1. V_As near the interface of coherently strained In0.5Al0.5As on In0.5Ga0.5As(001), In0.5Ga0.5As side of interface 1, d = 6.6 Å, NN = 2 Ga + 2 In: DFT-HSE06 (remark: one site in one model; one charge is only metastable; not converged with the cell's size; this method missed its lab check; includes rebonding) defect level above the In0.5Ga0.5As VBM for a change of charge from -1 to -2 with atoms frozen in the initial-state geometry 1.60 eV, Franck-Condon shift in the final state of the -1 → -2 charge transition 0.43 eV, defect level above the In0.5Ga0.5As VBM for a change of charge from -2 to -1 with atoms frozen in the initial-state geometry 0.67 eV, Franck-Condon shift in the final state of the -2 → -1 charge transition 0.50 eV, ΔQ (-1/-2) 9.0 amu^½ Å
2. a P vacancy near the interface of pseudomorphic In0.5Ga0.5As on InP(001), 5.2 Å into the InP from interface 1, at a site bonded to 4 In: DFT-HSE06 (remark: one site in one model; a metastable level; this method missed its lab check; includes rebonding) defect level above the In0.5Ga0.5As VBM for a change of charge from 0 to -1 with atoms frozen in the initial-state geometry 1.07 eV, Franck-Condon shift in the final state of the 0 → -1 charge transition 0.57 eV, defect level above the In0.5Ga0.5As VBM for a change of charge from -1 to 0 with atoms frozen in the initial-state geometry 0.10 eV, Franck-Condon shift in the final state of the -1 → 0 charge transition 0.40 eV, ΔQ (0/-1) 15.0 amu^½ Å
3. As on Al's site near the interface of Al2O3 on cation-terminated In0.5Ga0.5As(001), 3.2 Å into the amorphous Al2O3 from interface 1, the upper cation-terminated (001) face of In0.5Ga0.5As against Al2O3, at a site bonded to 4 O: DFT-HSE06 (remark: one site in one model; one charge is only metastable; not converged with the cell's size; this method missed its lab check; includes rebonding) defect level above the In0.5Ga0.5As VBM for a change of charge from +1 to 0 with atoms frozen in the initial-state geometry 0.91 eV, Franck-Condon shift in the final state of the +1 → 0 charge transition 2.08 eV, ΔQ (+1/0) 15.0 amu^½ Å